Calculated properties

SnSi5 (space group P3m1), +3% biaxial strain in the (0001) plane; hybrid DFT (HSE06); calculated direct band gap: 0.821 eV; E<sub>strain</sub>: 22.81 meV atom⁻¹; avg. in-plane stress (+ = tension): 5.214 GPa
alpha-GeTe (space group R3m), at 1 GPa; hybrid DFT (HSE06); calculated direct band gap: 0.932 eV
HgCd<sub>3</sub>Se<sub>2</sub>Te<sub>2</sub> (space group Amm2), lattice parameters set to PbCd<sub>3</sub>Se<sub>2</sub>Te<sub>2</sub> values; hybrid DFT (HSE06); calculated direct band gap: 0.759 eV
WAlO<sub>4</sub> (space group C2/m), (010)-plane biaxial strain: -1%; DFT (PBEsol); calculated direct band gap: 1.156 eV
MgBeZn<sub>4</sub>Se<sub>6</sub> (space group P3m1); hybrid DFT (HSE06); calculated direct band gap: 2.748 eV
K<sub>2</sub>CuIrH<sub>6</sub> (space group P-3m1), (0001)-plane biaxial strain: -0.5%; evGW0@PBEsol; calculated direct band gap: 3.748 eV
Ba<sub>3</sub>Ta<sub>2</sub>O<sub>8</sub> (space group R-3m); DD-RSH-CAM; calculated direct band gap: 7.713 eV
CdB<sub>2</sub>GeO<sub>6</sub> (space group R-3); HISS; calculated direct band gap: 6.916 eV
RbY<sub>2</sub>InS<sub>4</sub> (space group P-6m2), (11-20)-plane biaxial strain: +1%; hybrid DFT (HSE06); calculated direct band gap: 3.078 eV
CsCuSe (space group Cmcm), -1.2% strain applied along the [100] axis; hybrid DFT (HSE06); calculated direct band gap: 2.779 eV; E<sub>strain</sub>: 0.277 meV atom⁻¹; uniaxial tensile stress (negative in compression): -0.194 GPa
BaAg2TiF8 (space group P2/m), -0.75% biaxial strain in the (100) plane; PBEsol+U; calculated direct band gap: 2.064 eV
SrO2 (space group Cmcm), -1% uniaxial strain along [100]; DFT (PBEsol); calculated direct band gap: 2.881 eV
MgCdSe2 (space group Pmc21); LAK; calculated direct band gap: 2.480 eV
SnSi3 (space group Imm2), -0.8% uniaxial strain along [001]; M08-HX; calculated direct band gap: 2.751 eV
ordered MoS$_{0.5}$Se$_{0.5}$Te (space group R3m); DFT (PBEsol); calculated direct band gap: 0.835 eV
Cs<sub>2</sub>KZrOH<sub>5</sub> (space group I4mm); GW (G0W0 from HSE06); calculated direct band gap: 5.382 eV
HfSe3 (space group P21/m), -1.5% uniaxial strain along [010]; HISS; calculated direct band gap: 1.482 eV
CdLaLuSiO<sub>6</sub> (space group R3), lattice parameters set to MgLaLuSiO<sub>6</sub> values; DD-r2SCANH; calculated direct band gap: 7.616 eV
InGa<sub>2</sub>Al<sub>3</sub>Sb<sub>6</sub> (space group P3m1), at 2 gigapascals; HSEsol; calculated direct band gap: 0.911 eV
Ba4PbO5 (space group I4), +2% biaxial strain in the (001) plane; HISS+SOC; calculated direct band gap: 4.073 eV
Na<sub>2</sub>LiRhH<sub>6</sub> (space group P-3m1), (0001)-plane biaxial strain: -0.8%; AM05; calculated direct band gap: 3.080 eV
K2SnHfSe4 (space group P2/m), +3.38% shear strain between [100] and [010]; hybrid DFT (HSE06); calculated direct band gap: 0.786 eV
Zn<sub>4</sub>S<sub>2</sub>SeTe (space group Cm); DFT (PBEsol); calculated direct band gap: 0.900 eV
ZrTiSnS6 (space group P3m1), on the lattice of ZrTiSnSe6; DFT (LDA); calculated direct band gap: 0.396 eV